Simulation summary

4H-carborundum (P6₃mc, No. 186), H-on-C substitution, 4H polytype, quasi-cubic (k) C site, charge -1, H relaxed off the site, no free-carrier scattering, 1e20 defects/cm³, averaged over directions | HSE06 (partly with r²SCAN force constants) + T-matrix and Boltzmann transport (remark: the same calculation in r2SCAN missed its lab check on dopants that give free carriers; the defect's scattering is probably a little low; from a small supercell, whose images affect the defect strongly; rough, as an atom is too loosely held to be harmonic) | lattice thermal conductivity at 300 K with defect scattering from force-constant changes only: 95.4 W/m·K